First-principles data

Formula  Case  Functional  Remark  Result
aqueous silicon–hydrogen bond oxidation in the Si(SiH3)(OH)2–H cluster model of Si with HO2⁻ as the oxidant  3 additional explicit water molecules, 1 M etchant, stepwise oxidation  ωB97M-V/C-PCM//B3LYP-D4  this method missed its lab check  complexation free energy at 25 °C (reactant complex minus separated reactants) -22.0 kJ/mol; G(TS1) − G(separated reactants) for Si–O formation at 25 °C 7.4 kJ/mol; Gibbs free energy change for forming the intermediate adduct from the separated reactants at 25 °C -15.2 kJ/mol; Gibbs energy at 25 °C of the second activated complex (formation of H–O, scission of Si–H and O–O, transfer of hydrogen) taking the separated reactants as zero 37.2 kJ/mol; ΔG of the product complex vs. separated reactants (25 °C) -465.6 kJ/mol
monoclinic HfO2  Si_{Hf}–V_{O} center, charge +2, on the O site with 3 Hf at 2.04 to 2.14 Å and the O site with 4 Hf at 2.14 to 2.25 Å, atom: Si with 4 O at 1.67 to 1.70 Å, part of the defect  r2SCAN ΔSCF  such values missed their lab check; the frozen core may make Si's shifts 10 to 20% too large  Si 2p core-level binding energy shift relative to substitutional Si on the Hf site in charge state 0 0.31 eV; Si 2p initial-state CLS vs. Si_Hf (q = 0) 0.25 eV; final-state contribution to the Si 2p core-level shift relative to Si on the Hf site in charge state 0 0.06 eV
pristine Si(100) in the p(2×2) asymmetric-dimer structure  etch step SOCl2(g) → Cl (on 1 Si) + SOCl (on 1 Si) (SOCl2 breaking its S-Cl bond), in-plane cell area of 1.18 nm²  HSE06-D3(BJ)//r2SCAN+rVV10  not checked against measurements  energy of adsorption before reaction (negative = favourable) -1.35 eV; reaction energy E_rxn of product formation at the best site located, referenced to infinitely separated reactants -3.40 eV
InGaZnO4 (amorphous, initially bare) after 2-for-1 substitution of F for O at 0.9 O sites per square nanometer  cell area 1.16 nm²  r2SCAN+rVV10  one patch of a glass that a learned potential made  mean Bader charge (added F bonded to 1 Ga, 1 In and 1 Zn, with at least one of those over 0.6 Å above it) -0.79 e; mean F-In bond length (added F bonded to 1 Ga, 1 In and 1 Zn, with at least one of those over 0.6 Å above it) 2.164 Å; mean F-Zn bond length (added F bonded to 1 Ga, 1 In and 1 Zn, with at least one of those over 0.6 Å above it) 2.025 Å; mean F-Ga bond length (added F bonded to 1 Ga, 1 In and 1 Zn, with at least one of those over 0.6 Å above it) 2.226 Å